According to r²SCAN, a chemically disordered alloy of Bi₂O₂Te₀.₂₅Se₀.₇₅ in I4/mmm has an E_form of -1.02 eV atom⁻¹.
At the r2SCAN with HSE06 band edges level, Ge_{Sn} in ordered AgSn₀.₅Ge₀.₅S₂ in Pmn2₁ shows an emission FWHM at 300 K for hole capture in charge state -2 of 0.45 eV.
According to r2SCAN+rVV10, the (101) face of Ba₃As₄ in Fdd2 (top layer 2 As, then 3 Ba, from the bulk band edges) has an ionisation energy of 3.70 eV.
According to r2SCAN+U, the (0001) face of BaCo₂(PO₄)₂ in R-3 (top layer half a plane of Ba, then O, from the bulk band edges) has an ionisation energy of 4.27 eV.
According to HSE, V_{I}× in rocksalt lithium iodide (neutral charge state, unpaired electrons: 1) (remark: this method missed its lab check) has a formation energy referenced to half an isolated I2 molecule of 3.77 eV.
According to r2SCAN+rVV10, C₁₄H₆Ag₂N₂NiO₁₀ in P-1 has a distance between the nearest carbon and hydrogen atoms of 1.08 Å, a distance between the nearest carbon and oxygen atoms of 1.25 Å, a distance between the nearest oxygen and nitrogen atoms of 1.33 Å, a distance between the nearest carbon and nitrogen atoms of 1.35 Å, a distance between the nearest nickel and oxygen atoms of 1.97 Å and a distance between the nearest silver and oxygen atoms of 2.22 Å.
At the HSE level, the (100) face of cubic perovskite barium metastannate (top layer SnO₂, then BaO, from the bulk band edges) shows an electron affinity χ of 4.07 eV. Experiment gives BaSnO3 (Pm-3m) an electron affinity of 3.91 eV.
According to r2SCAN with HSE06 band edges, Cu on Zr's site in Na2Cu2ZrS4 in C2/m (in the growth that favours it most) has a formation energy E_f of the defect with charge -1 for a Fermi level at the top of the valence band of 2.51 eV and a formation energy E_f of the defect with charge -3 for a Fermi level at the top of the valence band of 2.93 eV.